Simulation summary

| compound | system | theory | remark | result |
|---|---|---|---|---|
| ferroelectric orthorhombic hafnium dioxide | pair made of substitutional nitrogen on the oxygen site and substitutional nitrogen on the oxygen site (NO–NO), charge +3, spin 1/2, on the O site with 3 Hf at a mean 2.10 Å and the O site with 4 Hf at a mean 2.18 Å, about C1 symmetry, nucleus: O with 3 Hf at 2.04 to 2.16 Å, 2.62 Å from the atom with the most spin | DFT-HSE06 | the electron may be partly the host's own | Fermi contact hyperfine coupling a<sub>iso</sub> of ¹⁷O -9.63 MHz; ¹⁷O anisotropic hfi parameter (A∥ − a)/2 -3.98 MHz; ¹⁷O C<sub>Q</sub> 1.08 MHz; electric field gradient asymmetry parameter 0.74; site spin magnetisation (Voronoi-cell integration) 0.023 electrons; local s-channel spin population (PAW-sphere projection) 0.001 electrons |
| α-aluminium oxide | pair made of substitutional carbon on the aluminum site and substitutional hafnium on the aluminum site (CAl–HfAl), charge +1, spin 1/2, about C3 symmetry, nucleus: O with 2 Al at 1.77 to 1.80 Å and 1 Hf at 1.99 Å, 2.65 Å from the atom with the most spin, mean of 3 alike | PBEsol on HSE06 geometries | this charge is never the stable one | Fermi contact hyperfine coupling a<sub>iso</sub> of ¹⁷O -5.81 MHz; ¹⁷O anisotropic hfi parameter (A∥ − a)/2 -3.29 MHz; ¹⁷O C<sub>Q</sub> -2.80 MHz; site spin magnetisation (Voronoi-cell integration) 0.023 electrons |